Computed values

Calculations on the recoil ejection of W from the surface of Cl-modified W(110) (7.1 Cl nm⁻² added to the bare surface) (kick along the outward normal to the W atom, which has 10 W-W and 2 W-Cl bonds to the surface and lies 1.93 Å below the highest atom, 0.85 nm² cell at 0 K, one trajectory after a recoil of 13.18 eV, the departing fragment being the kicked atoms with any ligands that hung on them, less any that have broken away) with r2SCAN molecular dynamics yield a peak retarding force on the leaving fragment of 6.86 eV/Å and a vertical rise of the escaping fragment at the force maximum of 0.91 Å.